First-principles data

HSE06 on r2SCAN geometries predicts that an In atom (bonded to 5 O at 2.07 to 2.18 Å) (the lower in coupling of 2 such) in amorphous oxide with a metal composition of In:Ga:Zn = 3:2:1 (non-defective cell, melt-quench realization 1) (remark: such values missed their lab check, which had only other elements; a learned potential made the glass) has a ¹¹⁵In NMR quadrupolar coupling parameter C_Q of 186 MHz.

HSE06 on r2SCAN geometries gives an In atom (bonded to 6 O at 2.11 to 2.32 Å) in amorphous-phase In2O3 (non-defective cell, melt-quench realization 2) (remark: such values missed their lab check, which had only other elements; a learned potential made the glass) a ¹¹⁵In NMR quadrupolar coupling parameter C_Q of 257 MHz.

HSE06 on r2SCAN geometries gives an In atom (bonded to 5 O at 2.08 to 2.38 Å) in a-InGaZnO4 cooled at a rate of 270 × 10¹² K/s (non-defective cell, melt-quench realization 7) (remark: such values missed their lab check, which had only other elements; a learned potential made the glass) a ¹¹⁵In NMR quadrupolar coupling parameter C_Q of 235 MHz.

HSE06 on r2SCAN geometries gives an In atom (bonded to 5 O; 2.77 Å from the defect) at interstitial H (charge -1; as a hydroxyl; nearest metals Zn at 2.3 Å, Ga at 2.4 Å, Ga at 2.4 Å, In at 2.8 Å and In at 3.2 Å) in amorphous oxide with a metal composition of In:Ga:Zn = 1:3:2 (remark: such values missed their lab check, which had only other elements; a learned potential made the glass; metals trap two of the electrons, and in HSE06 such forms are almost never as stable as charge +1; includes a lasting rearrangement of the glass) a ¹¹⁵In NMR quadrupolar coupling parameter C_Q of 171 MHz.

r2SCAN meta-GGA gives an In atom (bonded to 5 O at 2.10 to 2.19 Å) in amorphous oxide with a metal composition of In:Ga:Zn = 1:1:2 (non-defective cell, melt-quench realization 3) (remark: such values missed their lab check, which had only other elements; a learned potential made the glass) a ¹¹⁵In NMR quadrupolar coupling parameter C_Q of 180 MHz and an EFG tensor asymmetry of 0.65.

HSE06 on r2SCAN geometries gives an In atom (bonded to 6 O at 2.15 to 2.32 Å) in amorphous oxide with a metal composition of In:Ga:Zn = 1:1:4 (non-defective cell, melt-quench realization 1) (remark: such values missed their lab check, which had only other elements; a learned potential made the glass) a ¹¹⁵In NMR quadrupolar coupling parameter C_Q of 148 MHz.

r2SCAN meta-GGA predicts that an In atom (bonded to 6 O; to 5 O without the defect; 2.89 Å from the defect) at interstitial H (charge +1; as a hydroxyl; nearest metals Ga at 2.4 Å, In at 2.6 Å, In at 2.9 Å, In at 3.1 Å and In at 3.3 Å) in amorphous In-Ga-Zn oxide (In:Ga:Zn = 10:1:1) (remark: such values missed their lab check, which had only other elements; a learned potential made the glass; includes a lasting rearrangement of the glass) has a ¹¹⁵In NMR quadrupolar coupling parameter C_Q of 80 MHz and an EFG tensor asymmetry of 0.58.

r2SCAN meta-GGA gives an In atom (bonded to 5 O and 1 H; to 5 O without the defect; 1.94 Å from the defect) at interstitial H (charge -1; as H on metal; nearest metals Zn at 1.7 Å, In at 1.9 Å, Zn at 2.5 Å, Ga at 3.0 Å and In at 3.1 Å) in amorphous oxide with a metal composition of In:Ga:Zn = 3:1:1 (remark: such values missed their lab check, which had only other elements; a learned potential made the glass; usually not the lowest form at this charge) a ¹¹⁵In NMR quadrupolar coupling parameter C_Q of 130 MHz and an EFG tensor asymmetry of 0.20.

HSE06 on r2SCAN geometries gives an In atom (bonded to 6 O at 2.15 to 2.25 Å) in amorphous oxide with a metal composition of In:Ga:Zn = 4:1:1 (non-defective cell, melt-quench realization 4) (remark: such values missed their lab check, which had only other elements; a learned potential made the glass) a ¹¹⁵In NMR quadrupolar coupling parameter C_Q of -152 MHz.

r2SCAN meta-GGA predicts that an In atom (bonded to 5 O; 3.76 Å from the defect) at an O vacancy holding one H (charge +1; as H on metal; the missing O was bonded to 2 In and 2 Zn; nearest metals Zn at 2.2 Å, In at 2.2 Å, Zn at 2.6 Å, Zn at 2.6 Å and In at 2.7 Å) in amorphous In-Ga-Zn oxide (In:Ga:Zn = 5:1:6) (remark: such values missed their lab check, which had only other elements; a learned potential made the glass) has a ¹¹⁵In NMR quadrupolar coupling parameter C_Q of 158 MHz and an EFG tensor asymmetry of 0.88.

LAK on r2SCAN geometries predicts that an In atom (bonded to 5 O; to 6 O without the defect; 2.91 Å from the defect) at interstitial H (charge +1; as a hydroxyl; nearest metals Zn at 2.4 Å, In at 2.7 Å, In at 2.7 Å, Zn at 2.8 Å and In at 2.9 Å) in amorphous indium zinc oxide with an atomic In:Zn ratio of 2:1 (remark: such values missed their lab check, which had only other elements; a learned potential made the glass; includes a lasting rearrangement of the glass) has a ¹¹⁵In NMR quadrupolar coupling parameter C_Q of 276 MHz.

HSE06 on r2SCAN geometries predicts that an In atom (bonded to 6 O; 2.75 Å from the defect) at an O vacancy holding one H (charge +1; as H on metal; the missing O was bonded to 3 In and 1 Ga; nearest metals Ga at 1.9 Å, In at 2.2 Å, In at 2.5 Å, In at 2.8 Å and In at 3.2 Å) in amorphous indium gallium oxide with an atomic In:Ga ratio of 1:1 (remark: such values missed their lab check, which had only other elements; a learned potential made the glass) has a ¹¹⁵In NMR quadrupolar coupling parameter C_Q of -197 MHz.

LAK on r2SCAN geometries gives an In atom (bonded to 6 O; 2.82 Å from the defect) at interstitial H (charge -1; as a hydroxyl; nearest metals Zn at 2.5 Å, In at 2.6 Å, In at 2.7 Å, Zn at 2.8 Å and In at 2.8 Å) in amorphous indium zinc oxide with an atomic In:Zn ratio of 1:1 (remark: such values missed their lab check, which had only other elements; a learned potential made the glass; it may ionize in a larger cell; metals trap two of the electrons, and in HSE06 such forms are almost never as stable as charge +1; includes a lasting rearrangement of the glass) a ¹¹⁵In NMR quadrupolar coupling parameter C_Q of -93 MHz.

LAK on r2SCAN geometries gives an In atom (with a share of the trapped electrons; neighbours O at 2.09, 2.21, 2.23, 2.35 and 2.44 Å; nearest metal In at 2.84 Å; 2.16 Å from the defect) at an O vacancy (charge 0; the missing O was bonded to 2 In and 2 Zn; nearest metals In at 1.7 Å, In at 2.2 Å, Zn at 2.2 Å, Zn at 2.6 Å and In at 3.4 Å) in amorphous In-Ga-Zn oxide (In:Ga:Zn = 4:2:3) (remark: such values missed their lab check, which had only other elements; a learned potential made the glass) a ¹¹⁵In NMR quadrupolar coupling parameter C_Q of -226 MHz and an EFG tensor asymmetry of 0.80.

r2SCAN meta-GGA gives an In atom (bonded to 5 O at 2.11 to 2.18 Å) in amorphous oxide with a metal composition of In:Ga:Zn = 2:2:1 (non-defective cell, melt-quench realization 2) (remark: such values missed their lab check, which had only other elements; a learned potential made the glass) a ¹¹⁵In NMR quadrupolar coupling parameter C_Q of 132 MHz and an EFG tensor asymmetry of 0.79.

LAK on r2SCAN geometries gives an In atom (with a share of the trapped electrons; neighbours O at 2.11, 2.12, 2.14 and 2.31 Å; nearest metal Ga at 2.75 Å; 1.92 Å from the defect) at an O vacancy (charge 0; the missing O was bonded to 3 In and 1 Ga; nearest metals Ga at 1.6 Å, In at 1.9 Å, In at 2.4 Å, In at 2.4 Å and Ga at 3.5 Å) in amorphous In-Ga-Zn oxide (In:Ga:Zn = 2:1:2) (remark: such values missed their lab check, which had only other elements; a learned potential made the glass) a ¹¹⁵In NMR quadrupolar coupling parameter C_Q of -159 MHz and an EFG tensor asymmetry of 0.71.

LAK on r2SCAN geometries gives an In atom (bonded to 6 O at 2.09 to 2.52 Å) in amorphous indium zinc oxide with an atomic In:Zn ratio of 5:1 (non-defective cell, melt-quench realization 1) (remark: such values missed their lab check, which had only other elements; a learned potential made the glass) a ¹¹⁵In NMR quadrupolar coupling parameter C_Q of 316 MHz.

r2SCAN meta-GGA gives an In atom (bonded to 5 O; 3.69 Å from the defect) at an O vacancy holding one H (charge +1; as H on metal; the missing O was bonded to 2 In and 2 Ga; nearest metals Ga at 2.0 Å, In at 2.1 Å, Ga at 2.3 Å, In at 2.7 Å and Ga at 3.3 Å) in amorphous indium gallium oxide with an atomic In:Ga ratio of 3:1 (remark: such values missed their lab check, which had only other elements; a learned potential made the glass; the sign means little, as η is near 1) a ¹¹⁵In NMR quadrupolar coupling parameter C_Q of 213 MHz and an EFG tensor asymmetry of 0.99.

HSE06 on r2SCAN geometries predicts that an In atom (bonded to 6 O; 3.69 Å from the defect) at an O vacancy holding two H (charge 0; as two H on metals; the missing O was bonded to 2 In, 1 Ga and 1 Zn; nearest metals In at 2.1 Å, In at 2.1 Å, Ga at 2.3 Å, Zn at 2.8 Å and Ga at 3.3 Å) in amorphous oxide with a metal composition of In:Ga:Zn = 3:1:2 (remark: such values missed their lab check, which had only other elements; a learned potential made the glass; includes a lasting rearrangement of the glass; the sign means little, as η is near 1) has a ¹¹⁵In NMR quadrupolar coupling parameter C_Q of 394 MHz.

r2SCAN meta-GGA predicts that an In atom (bonded to 5 O; 2.64 Å from the defect) at interstitial H (charge -1; as a hydroxyl; nearest metals In at 2.5 Å, Ga at 2.5 Å, In at 2.6 Å, In at 2.6 Å and In at 2.9 Å) in amorphous indium gallium oxide with an atomic In:Ga ratio of 2:1 (remark: such values missed their lab check, which had only other elements; a learned potential made the glass; it may ionize in a larger cell; metals trap two of the electrons, and in HSE06 such forms are almost never as stable as charge +1; includes a lasting rearrangement of the glass) has a ¹¹⁵In NMR quadrupolar coupling parameter C_Q of -107 MHz and an EFG tensor asymmetry of 0.28.